Formula	System	Method	Remark	Result
organosilicate glass (SiCOH) in porous form (methyl:Si = 2:3, cell formula Si$_{27}$C$_{18}$O$_{45}$H$_{54}$)	one Kr atom, at one cell's bottleneck, centred 3.04 Å from the nearest atom of the undisturbed glass, closest contact Kr to H 3.08 Å	r2SCAN on r2SCAN+rVV10 geometries	not checked against measurements; the glass is a bond-switching model; what the saddle joins is unconfirmed; a lower path may be missing; the top is approximate, as no saddle converged	permeation barrier (highest point on the lowest-barrier path through the glass, relative to the free gas) -0.02 eV; diffusion barrier (highest point on the lowest-barrier path through the glass, relative to the lowest-energy site) 0.05 eV
phosphosilicate glass (PSG) with P:Si = 1:8 (Si$_{32}$P$_4$O$_{74}$ model)	one He atom, at one cell's bottleneck, in a ring of 6 Si and 6 O atoms, centred 2.11 Å from the nearest atom of the undisturbed glass, closest contact He to O 2.29 Å	PBE0-D3(BJ) on r2SCAN+rVV10 geometries	not checked against measurements; the glass is a bond-switching model	permeation barrier (highest point on the lowest-barrier path through the glass, relative to the free gas) 0.28 eV; diffusion barrier (highest point on the lowest-barrier path through the glass, relative to the lowest-energy site) 0.34 eV
HfAl$_2$O$_5$ in non-crystalline form	one H2O molecule, at one cell's bottleneck, centred 1.72 Å from the nearest atom of the undisturbed glass, closest contact H to O 1.45 Å	r2SCAN+rVV10	not checked against measurements; a learned potential made the glass; bonds of the glass change; for the intact gas, which may also react with the glass; the gas reacts beyond the saddle	permeation barrier (highest point on the lowest-barrier path through the glass, relative to the free gas) 1.95 eV; diffusion barrier (highest point on the lowest-barrier path through the glass, relative to the lowest-energy site) 3.00 eV; zero-point contribution to the permeation barrier 0.12 eV
amorphous SiO$_2$ with one OH group per six Si atoms (Si$_{36}$O$_{75}$H$_6$ model)	one triplet O2 molecule	PBE0-D3(BJ) on r2SCAN+rVV10 geometries	not checked against measurements; the glass is a bond-switching model; the search can miss sites where the gas takes an electron or reacts	5-cell median of the bottleneck energy on the easiest permeation path through the glass, relative to the permeant in vacuum 0.84 eV; energy barrier for diffusion along the easiest path through the glass (highest point minus lowest-energy site, median of 5 supercells) 1.04 eV
amorphous Si4O5N2	one CH4 molecule, at one cell's bottleneck, in a ring of 6 Si, 1 N and 5 O atoms, centred 1.97 Å from the nearest atom of the undisturbed glass, closest contact H to N 2.04 Å	r2SCAN+rVV10	not checked against measurements; a learned potential made the glass	permeation barrier (highest point on the lowest-barrier path through the glass, relative to the free gas) 2.80 eV; diffusion barrier (highest point on the lowest-barrier path through the glass, relative to the lowest-energy site) 3.12 eV; zero-point contribution to the permeation barrier 0.19 eV
hydrogenated amorphous silicon carbide (SiC:H) with 42% H (modelled as Si40C44H60)	one H2 molecule	rev-vdW-DF2 on r2SCAN+rVV10 geometries	not checked against measurements; the glass is a bond-switching model	5-cell median of the bottleneck energy on the easiest permeation path through the glass, relative to the permeant in vacuum 0.82 eV; energy barrier for diffusion along the easiest path through the glass (highest point minus lowest-energy site, median of 5 supercells) 0.90 eV
HfO$_2$ in non-crystalline form	one Ar atom, at one cell's bottleneck, in a ring of 5 Hf and 5 O atoms, centred 1.35 Å from the nearest atom of the undisturbed glass, closest contact Ar to O 2.39 Å	r2SCAN on r2SCAN+rVV10 geometries	not checked against measurements; a learned potential made the glass; bonds of the glass change; a lower path may be missing	permeation barrier (highest point on the lowest-barrier path through the glass, relative to the free gas) 7.21 eV; diffusion barrier (highest point on the lowest-barrier path through the glass, relative to the lowest-energy site) 5.26 eV
FSG (SiOF) with 7 at.% F (modeled as Si$_{36}$F$_8$O$_{68}$)	one He atom, at one cell's bottleneck, in a ring of 9 Si and 9 O atoms, centred 1.73 Å from the nearest atom of the undisturbed glass, closest contact He to F 2.23 Å	r2SCAN on r2SCAN+rVV10 geometries	not checked against measurements; the glass is a bond-switching model	permeation barrier (highest point on the lowest-barrier path through the glass, relative to the free gas) 0.31 eV; diffusion barrier (highest point on the lowest-barrier path through the glass, relative to the lowest-energy site) 0.32 eV
organosilicate glass (SiCOH) with one methyl group to three Si (modelled as Si30C10O55H30)	one H2O molecule, at one cell's bottleneck, in a ring of 10 Si and 10 O atoms, centred 2.58 Å from the nearest atom of the undisturbed glass, closest contact H to O 1.86 Å	PBE0-D3(BJ) on r2SCAN+rVV10 geometries	not checked against measurements; the glass is a bond-switching model	permeation barrier (highest point on the lowest-barrier path through the glass, relative to the free gas) 0.05 eV; diffusion barrier (highest point on the lowest-barrier path through the glass, relative to the lowest-energy site) 0.55 eV
densified form of amorphous SiO$_2$	one He atom	r2SCAN+rVV10	not checked against measurements; the glass is a bond-switching model	5-cell median of the bottleneck energy on the easiest permeation path through the glass, relative to the permeant in vacuum 0.49 eV; permeation barrier including zero-point energy, from the gas phase to the top of the easiest path through the glass (median over 5 cells) 0.54 eV; energy barrier for diffusion along the easiest path through the glass (highest point minus lowest-energy site, median of 5 supercells) 0.52 eV; ZPE-corrected diffusion barrier (highest point on the lowest-barrier path through the glass, relative to the most stable site, median of 5 cells) 0.55 eV
hydrogenated amorphous silicon carbonitride (SiCN:H) with 39% H (modelled as Si36N22C28H54)	one NH3 molecule, at one cell's bottleneck, in a ring of 13 Si, 10 C and 3 N atoms, centred 1.84 Å from the nearest atom of the undisturbed glass, closest contact H to H 2.01 Å	rev-vdW-DF2 on r2SCAN+rVV10 geometries	not checked against measurements; the glass is a bond-switching model	permeation barrier (highest point on the lowest-barrier path through the glass, relative to the free gas) 0.50 eV; diffusion barrier (highest point on the lowest-barrier path through the glass, relative to the lowest-energy site) 0.98 eV
a-BN (sp²)	one Ne atom, at one cell's bottleneck, in a ring of 9 B and 9 N atoms, centred 2.17 Å from the nearest atom of the undisturbed glass, closest contact Ne to N 2.36 Å	rev-vdW-DF2 on r2SCAN+rVV10 geometries	not checked against measurements; the glass is a bond-switching model	permeation barrier (highest point on the lowest-barrier path through the glass, relative to the free gas) 0.59 eV
HfSiO$_4$ in non-crystalline form	one H2 molecule, at one cell's bottleneck, in a ring of 2 Hf, 4 Si and 6 O atoms, centred 1.89 Å from the nearest atom of the undisturbed glass, closest contact H to O 2.26 Å	rev-vdW-DF2 on r2SCAN+rVV10 geometries	not checked against measurements; a learned potential made the glass	permeation barrier (highest point on the lowest-barrier path through the glass, relative to the free gas) 0.77 eV; diffusion barrier (highest point on the lowest-barrier path through the glass, relative to the lowest-energy site) 0.85 eV
Al$_2$SiO$_5$ in non-crystalline form	one triplet O2 molecule, at one cell's bottleneck, in a ring of 2 Al, 3 Si and 5 O atoms, centred 1.64 Å from the nearest atom of the undisturbed glass, closest contact O to Al 2.01 Å	r2SCAN+rVV10	not checked against measurements; a learned potential made the glass; the search can miss sites where the gas takes an electron or reacts	permeation barrier (highest point on the lowest-barrier path through the glass, relative to the free gas) 2.52 eV; diffusion barrier (highest point on the lowest-barrier path through the glass, relative to the lowest-energy site) 2.07 eV; zero-point contribution to the permeation barrier 0.06 eV
organosilicate glass (SiCOH) with CH2 as a quarter of its bridges (modelled as Si32C16O48H32)	one NO molecule, at one cell's bottleneck, centred 1.82 Å from the nearest atom of the undisturbed glass, closest contact O to H 2.21 Å	PBE0-D3(BJ) on r2SCAN+rVV10 geometries	not checked against measurements; the glass is a bond-switching model; the search can miss sites where the gas takes an electron or reacts	permeation barrier (highest point on the lowest-barrier path through the glass, relative to the free gas) 0.12 eV; diffusion barrier (highest point on the lowest-barrier path through the glass, relative to the lowest-energy site) 0.37 eV
organosilica glass (SiCOH) with equimolar CH3 and Si (model composition Si$_{22}$C$_{22}$O$_{33}$H$_{66}$)	one N2 molecule, at one cell's bottleneck, centred 1.54 Å from the nearest atom of the undisturbed glass, closest contact N to H 2.46 Å	r2SCAN on r2SCAN+rVV10 geometries	not checked against measurements; the glass is a bond-switching model; the gas only turns or shifts at the saddle; the top is approximate, as no saddle converged	permeation barrier (highest point on the lowest-barrier path through the glass, relative to the free gas) 0.67 eV; diffusion barrier (highest point on the lowest-barrier path through the glass, relative to the lowest-energy site) 0.63 eV
hydrogenated amorphous carbon (a-C:H, 36 at.% H, C$_{96}$H$_{54}$ cell)	one H2O molecule, at one cell's bottleneck, in a ring of 21 C atoms, centred 1.31 Å from the nearest atom of the undisturbed glass, closest contact H to C 1.73 Å	rev-vdW-DF2 on r2SCAN+rVV10 geometries	not checked against measurements; the glass is a bond-switching model; for the intact gas, which may also react with the glass	permeation barrier (highest point on the lowest-barrier path through the glass, relative to the free gas) 0.98 eV; diffusion barrier (highest point on the lowest-barrier path through the glass, relative to the lowest-energy site) 1.49 eV
BPSG (Si$_{28}$B$_6$P$_4$O$_{75}$ model, Si:B:P = 14:3:2)	one Cl2 molecule	r2SCAN on r2SCAN+rVV10 geometries	not checked against measurements; the glass is a bond-switching model; in some cells a lower path may be missing	5-cell median of the bottleneck energy on the easiest permeation path through the glass, relative to the permeant in vacuum 1.88 eV; energy barrier for diffusion along the easiest path through the glass (highest point minus lowest-energy site, median of 5 supercells) 1.77 eV
SiOCN (amorphous, 11 at% H, model formula Si$_{40}$O$_{40}$N$_{18}$C$_{10}$H$_{14}$)	one Ne atom, at one cell's bottleneck, in a ring of 9 Si, 1 C, 3 N and 5 O atoms, centred 2.07 Å from the nearest atom of the undisturbed glass, closest contact Ne to H 2.28 Å	r2SCAN+rVV10	not checked against measurements; the glass is a bond-switching model	permeation barrier (highest point on the lowest-barrier path through the glass, relative to the free gas) 0.35 eV; diffusion barrier (highest point on the lowest-barrier path through the glass, relative to the lowest-energy site) 0.50 eV; zero-point contribution to the permeation barrier 0.02 eV
Al$_2$O$_3$ in non-crystalline form	one He atom, at one cell's bottleneck, in a ring of 5 Al and 5 O atoms, centred 1.58 Å from the nearest atom of the undisturbed glass, closest contact He to Al 1.74 Å	PBE0-D3(BJ) on r2SCAN+rVV10 geometries	not checked against measurements; a learned potential made the glass; bonds of the glass change	permeation barrier (highest point on the lowest-barrier path through the glass, relative to the free gas) 1.84 eV; diffusion barrier (highest point on the lowest-barrier path through the glass, relative to the lowest-energy site) 1.72 eV
SiBCN (amorphous, 8 at% H, model formula Si$_{28}$B$_{24}$N$_{54}$C$_8$H$_{10}$)	one He atom, at one cell's bottleneck, in a ring of 4 Si, 5 B and 9 N atoms, centred 1.82 Å from the nearest atom of the undisturbed glass, closest contact He to H 1.91 Å	PBE0-D3(BJ) on r2SCAN+rVV10 geometries	not checked against measurements; the glass is a bond-switching model	permeation barrier (highest point on the lowest-barrier path through the glass, relative to the free gas) 0.09 eV; diffusion barrier (highest point on the lowest-barrier path through the glass, relative to the lowest-energy site) 0.15 eV
hydrogenated amorphous silicon, with 10% H (modelled as H12Si108)	one CO2 molecule	rev-vdW-DF2 on r2SCAN+rVV10 geometries	not checked against measurements; a learned potential made the glass; for the intact gas, which may also react with the glass; may be too low, as a cell with no path isn't counted	barrier to permeation (highest point of the easiest path through the glass, relative to the free gas, median from one cell) 1.45 eV; barrier to diffusion (highest point of the easiest path through the glass, relative to the lowest site, median from one cell) 1.27 eV
a-SiOC (9 at.% C, H-free, Si$_{42}$C$_{10}$O$_{64}$ supercell)	one Kr atom, at one cell's bottleneck, in a ring of 6 Si, 1 C and 5 O atoms, centred 1.8 Å from the nearest atom of the undisturbed glass, closest contact Kr to O 2.51 Å	r2SCAN+rVV10	not checked against measurements; the glass is a bond-switching model	permeation barrier (highest point on the lowest-barrier path through the glass, relative to the free gas) 4.13 eV; diffusion barrier (highest point on the lowest-barrier path through the glass, relative to the lowest-energy site) 4.48 eV; zero-point contribution to the permeation barrier 0.03 eV
Nb$_2$O$_5$ in non-crystalline form	one Ne atom, at one cell's bottleneck, in a ring of 7 Nb and 7 O atoms, centred 1.17 Å from the nearest atom of the undisturbed glass, closest contact Ne to O 2.35 Å	r2SCAN+rVV10	not checked against measurements; a learned potential made the glass; bonds of the glass change; the top is approximate, as no saddle converged	permeation barrier (highest point on the lowest-barrier path through the glass, relative to the free gas) 0.80 eV; diffusion barrier (highest point on the lowest-barrier path through the glass, relative to the lowest-energy site) 0.96 eV; zero-point contribution to the permeation barrier 0.03 eV
hydrogenated a-SiCN containing 21 atom % H (Si$_{46}$N$_{32}$C$_{26}$H$_{28}$ supercell)	one H2O molecule	rev-vdW-DF2 on r2SCAN+rVV10 geometries	not checked against measurements; the glass is a bond-switching model; for the intact gas, which may also react with the glass; may be too low, as a cell with no path isn't counted; in some cells a lower path may be missing	4-cell median of the bottleneck energy on the easiest permeation path through the glass, relative to the permeant in vacuum 1.14 eV; energy barrier for diffusion along the easiest path through the glass (highest point minus lowest-energy site, median of 4 supercells) 1.81 eV
Ta$_2$O$_5$ in non-crystalline form	one He atom, at one cell's bottleneck, in a ring of 5 Ta and 5 O atoms, centred 1.88 Å from the nearest atom of the undisturbed glass, closest contact He to O 2.15 Å	r2SCAN on r2SCAN+rVV10 geometries	not checked against measurements; a learned potential made the glass	permeation barrier (highest point on the lowest-barrier path through the glass, relative to the free gas) 0.80 eV; diffusion barrier (highest point on the lowest-barrier path through the glass, relative to the lowest-energy site) 0.74 eV
ZrO$_2$ in non-crystalline form	one Ar atom, at one cell's bottleneck, in a ring of 5 Zr and 5 O atoms, centred 1.74 Å from the nearest atom of the undisturbed glass, closest contact Ar to O 2.36 Å	PBE0-D3(BJ) on r2SCAN+rVV10 geometries	not checked against measurements; a learned potential made the glass; bonds of the glass change; a lower path may be missing	permeation barrier (highest point on the lowest-barrier path through the glass, relative to the free gas) 5.77 eV; diffusion barrier (highest point on the lowest-barrier path through the glass, relative to the lowest-energy site) 4.49 eV